Calculated properties

compound	method	remark	ΔE$_{rxn}$ (species adsorbed separately) [eV]
I loss from SiI$_{3}$CH$_{3}$* to give SiI$_{2}$CH$_{3}$* and I* on Si-terminated C49-TiSi$_{2}$(021) (a axis shortest, b axis longest)	RPBE//rev-vdW-DF2	not checked against measurements	-1.05
surface reaction Ru(CH$_{3}$)(CO)$_{2}$_ads → Ru(CO)$_{2}$_ads + CH$_{3}$_ads over Ru(0001)	r2SCAN+rVV10//rev-vdW-DF2	this method puts whole depositions too far uphill	-0.46
elementary step CHCO* + * → CCO* + H* on Cu(111)	r2SCAN+rVV10//rev-vdW-DF2	not checked against measurements	-0.14
reaction Mo(CH2CHCH2)Cp(CO)2* → Mo(cyclo[CCHCHCHCH])(CH2CHCH2)(CO)2* + H* on Mo(321)	RPBE//rev-vdW-DF2	this method puts whole depositions too far uphill	-0.88